| crystal | symmetry | experimental value | functional | energy of formation [eV per atom] |
|---|---|---|---|---|
| YCrMoN4 | P4122 | - | r²SCAN | -0.9 |
| Bi2PoTe2 | R-3m | - | rev-vdW-DF2 | -0.2 |
| MnTiTe<sub>2</sub> | P2<sub>1</sub>/c | - | HSE06+D3 | -0.6 |
| ZrTaN3 | C2221 | - | r²SCAN | -1.5 |
| GeSi<sub>3</sub> | P-4m2 | - | r²SCAN | 0.0 |
| FePdSnGeS<sub>4</sub> | Pc | - | r2SCAN+rVV10 | -0.4 |
| Nb<sub>3</sub>C | Pmn2<sub>1</sub> | - | r²SCAN | -0.4 |
| SnNb2O7 | C2/c | - | r²SCAN | -2.6 |
| epsilon-Bi2O3 | Pccn | Bi2O3 (P21/c): formation enthalpy -573.9 kJ/mol, or -1.19 eV/atom | r2SCAN+rVV10 | -1.3 |
| CrO | P42/mmc | - | r2SCAN+U | -1.9 |
| SrMgZr3CN4 | R3m | - | r²SCAN | -1.4 |
| Nb<sub>5</sub>Co<sub>3</sub> | Im-3m | - | r²SCAN | -0.1 |
| BaNi<sub>2</sub>Al | P2<sub>1</sub>/m | - | r²SCAN | -0.3 |
| Cu<sub>3</sub>SiO<sub>3</sub> | P1 | - | r²SCAN | -1.4 |
| ScTeI7 | P-1 | - | r2SCAN+rVV10 | -0.7 |
| HgThTe<sub>2</sub> | Fm-3m | - | r2SCAN+rVV10 | -0.9 |